B2 CoFe [Pm-3m], Cd substituting for Co, 1 in 16; PBEsol; density of states within about 0.4 eV of the Fermi level 0.872 states/eV per atom; spin polarisation near the Fermi level -63.60 %; net spin moment of the cell 69.38 μB; largest spin moment on one atom 2.726 μB
V4MoMn5(110) surface [P4/mmm], 8.1 Å film; HSE06 (remark: doubtful: it includes the strain energy of another functional's geometry); surface energy 3.63 J/m²
NbNiGe [I4/mmm], Ga substituting for Ge, 1 in 10; r2SCAN+SOC; density of states within about 0.4 eV of the Fermi level 0.622 states/eV per atom
Ca2In8Sn [Cmmm], Sr substituting for Ca, 1 in 6; LDA; density of states within about 0.4 eV of the Fermi level 0.504 states/eV per atom
NaCl-type SrS; vdW-DF; energy of formation -2.55 eV per atom [observed: formation enthalpy = -452.3 kJ/mol, or -2.344 eV/atom (298 K)]
ZrSi2C3 [Cm]; HSE06; lattice constant a 3.205 Å; lattice constant b 9.909 Å; lattice constant c 4.553 Å; density 4.213 g/cm³; mean distance to the nearest neighbour 1.926 Å; mean distance from Zr to its 4 nearest neighbours 2.181 Å
MoPt2Ag(110) surface [P4/mmm], 3.9 Å film; r2SCAN+SOC; work function 4.93 eV
Ag2ZnSiO4 [I-4]; MACE-MPA-0+D3(BJ) (machine-learned potential); lowest optical phonon at the zone centre (negative if imaginary) 35.01 cm⁻¹
beta-OsP4 [P-1], Si substituting for P (site 4 of 6), 1 in 36; r2SCAN; lattice constant a 4.726 Å; lattice constant b 7.196 Å; lattice constant c 7.572 Å; mean distance from the doped site to its 4 nearest neighbours 2.298 Å; change in volume per atom 0.196 %
BPSe4 [P222], As substituting for Se (site 1 of 2), 1 in 32; r2SCAN+D3(BJ); substitution energy 1.16 eV
Co3Pd, (0001) film, about 8 Å thick, with Ni for the outermost Pd; HSE06; calculated band gap 0.00 eV
LaAg8Zn4 [I4/mmm], Mg substituting for Ag (12-fold site), 6.25% Mg; r2SCAN; lattice constant a 9.439 Å; lattice constant c 5.197 Å; mean distance from the doped site to its 12 nearest neighbours 2.931 Å; change in volume per atom 0.379 %